HSE06 gives Cs$_{4}$Al$_{2}$O$_{5}$ (space group Pnma) a calculated band gap of 4.01 eV.